First-principles data

| crystal | system | method | remark | infrared intensity gained (per cell, as that of one line of the same height) [km/mol] |
|---|---|---|---|---|
| clean AlAs(110) | gain peak (mostly the antisymmetric C-H stretch of CH3 bonded to C; the 2nd highest in wavenumber of 3 such) in the infrared difference spectrum (after less before, reacting groups only, field normal to the surface, 20 cm-1 line width) of the step AsH2C(CH3)3(g) → AsHC(CH3)3* + H* (at two bonded surface atoms (bare Al and bare As)), 1.4 nm² cell | r2SCAN+rVV10 | not checked against measurements; the product may have lower forms | 12 |
| α-cristobalite SiO2(101) with 4.9 single silanols per nm² | gain peak (mostly the antisymmetric deformation of CH3 bonded to Hf) in the infrared difference spectrum (after less before, reacting groups only, field normal to the surface, 20 cm-1 line width) of the step O-H* + Hf(MeCp)2Me(OMe) → O-Hf(MeCp)Me(OMe)* + MeCpH, 1.6 nm² cell | r2SCAN+rVV10 | not checked against measurements; the product may have lower forms | 2.3 |